Simulation summary

1. Sc₃Ni₆Ge₂ (space group Im3̄m): r2SCAN DOS at EF 0.53 per eV per atom
2. La₂Pd₄CuGe₃ (space group P4̄m2): r2SCAN DOS at EF 0.52 per eV per atom
3. CaCuZnGa₂ (space group I4̄m2): r2SCAN DOS at EF 0.39 per eV per atom
4. La₃CuGe (space group C2/m): r2SCAN DOS at EF 0.78 per eV per atom
5. MnNi₆Rh (space group P4/mmm): r2SCAN DOS at EF 0.96 per eV per atom
6. Na₁₄LiBa₁₄N₆ (space group Fm3̄m): r2SCAN DOS at EF 0.53 per eV per atom
7. Hf6IrAl2 (space group P-62m): r2SCAN DOS at EF 0.88 per eV per atom
8. ScTi₃Fe₈ (space group R3m): r2SCAN DOS at EF 0.54 per eV per atom
9. UNi2Ru (space group P4/mmm): r2SCAN DOS at EF 0.42 per eV per atom
10. Y4Ta2Ge3C3 (space group C2/c): r2SCAN DOS at EF 0.32 per eV per atom
11. Sc₂Zn₇ (space group Cmcm): r2SCAN DOS at EF 0.32 per eV per atom
12. Sr4Ag3Au5 (space group Pm): r2SCAN DOS at EF 0.30 per eV per atom